With LDA, we obtain for the (110) tetragonal Au1 Ru4 Sc5 surface (space group P4/mmm) (6.8 Å film) a calculated bandgap energy of 0.00 eV. With HISS+SOC, we obtain for the (010) monoclinic Ga4 P3 Sb1 surface (space group Cm) (5.9 Å film) a calculated bandgap energy of 1.05 eV. With HISS, we obtain for the (11-20) trigonal Cd2 Cs1 P2 Rb1 surface (space group P-3m1) (4.4 Å film) a calculated bandgap energy of 1.71 eV. Calculations on the (11-20) trigonal Al6 Cu3 Mn1 surface (space group P3m1) (6.1 Å film) with HSE12s yield a calculated bandgap energy of 0.00 eV. With HISS, we obtain for the (100) surface of Li2PtF6 (space group P42/mnm) (4.6 Å film) a calculated bandgap energy of 3.20 eV. Calculations on triclinic Au2 Co2 Ni1 Pt3 (space group P-1) with HSE yield a calculated bandgap energy of 0.00 eV. With vdW-DF3-opt1, we obtain for the (110) tetragonal Al2 La1 Y1 surface (space group P4/mmm) (15.5 Å film) a calculated bandgap energy of 0.00 eV. Calculations on the (100) tetragonal Ge1 La1 Ru2 Si1 surface (space group I4mm) (8.5 Å film) with HSE12 yield a calculated bandgap energy of 0.00 eV. With HSE, we obtain for the (101) tetragonal Al3 Ru2 Zn1 surface (space group P4/mmm) (8.7 Å film) a calculated bandgap energy of 0.00 eV. With HSE, we obtain for the (110) monoclinic Ba3 Ge2 Zn4 surface (space group C2/m) (8.2 Å film) a calculated bandgap energy of 0.00 eV. With r²SCAN, we obtain for the (11-20) trigonal Al2 C2 Hf3 Nb1 surface (space group P3m1) (8.0 Å film) a calculated bandgap energy of 0.00 eV. Calculations on orthorhombic As1 Mg1 Ni6 P3 (space group Amm2) with r²SCAN-L yield a calculated bandgap energy of 0.00 eV. Calculations on the (010) orthorhombic Au3 Sb2 surface (space group Pbam) (16.8 Å film) with r²SCAN+SOC yield a calculated bandgap energy of 0.00 eV. With GGA-PBEsol, we obtain for the (001) monoclinic O4 Sc1 Ta1 surface (space group P2_1) (10.3 Å film) a calculated bandgap energy of 3.29 eV. Calculations on the (010) orthorhombic Co1 Ni1 Si2 Ti2 surface (space group Pmc2_1) (20.7 Å film) with HISS yield a calculated bandgap energy of 0.00 eV. Calculations on monoclinic Ag1 Ca1 Ge2 (space group P2_1/m) with HSE yield a calculated bandgap energy of 0.00 eV. Calculations on the (11-20) rhombohedral Sr4 Te3 surface (space group R-3m) (11.5 Å film) with HSE yield a calculated bandgap energy of 0.00 eV. Calculations on Ti3W (space group Cmcm) with r²SCAN yield a calculated bandgap energy of 0.00 eV. Calculations on monoclinic C1 Ge1 Hf6 Si2 Ta2 (space group C2) with r²SCAN yield a calculated bandgap energy of 0.00 eV. With LDA, we obtain for the (110) tetragonal Ga1 Ni2 V1 surface (space group P4/mmm) (5.6 Å film) a calculated bandgap energy of 0.00 eV. Calculations on the (0001) surface of CaMg3Cu3 (space group P63/m) (10.6 Å film) with HSE yield a calculated bandgap energy of 0.00 eV. With GGA-PBEsol, we obtain for rhombohedral Al1 Ca4 Zn2 (space group R-3m) a calculated bandgap energy of 0.00 eV. With r²SCAN, we obtain for tetragonal Cl4 Cs1 H2 Rb1 (space group I422) a calculated bandgap energy of 6.09 eV. Calculations on YScCu2O4 (space group C2/m) with HSE yield a calculated bandgap energy of 3.78 eV. With HISS, we obtain for the (11-20) hexagonal Ga1 Na1 Si1 surface (space group P6_3/mmc) (4.1 Å film) a calculated bandgap energy of 1.14 eV. Calculations on the (100) tetragonal Ag1 Ga1 S4 Zn2 surface (space group I-42m) (8.2 Å film) with HSE yield a calculated bandgap energy of 2.45 eV. Calculations on rhombohedral Mo1 Ta4 (space group R-3m) with LDA yield a calculated bandgap energy of 0.00 eV. Calculations on CoWP2 (space group P63/mmc) with HSE yield a calculated bandgap energy of 0.00 eV. With r²SCAN+D3(BJ)-ATM, we obtain for a 2D sheet of monoclinic In1 S3 Sb1 (space group C2/m) (2 layers) a calculated bandgap energy of 1.42 eV. Calculations on a (001) surface slab of Cl1 Nd1 Te1 (about 8 Å thick, with Se for the outermost Te) with HSE yield a calculated bandgap energy of 1.81 eV. With HISS, we obtain for Sc3Te2Se2 (space group C2/m) a calculated bandgap energy of 0.00 eV. Calculations on the (11-20) trigonal I1 O6 Rh1 Sr1 surface (space group P312) (5.2 Å film) with HSE yield a calculated bandgap energy of 2.56 eV.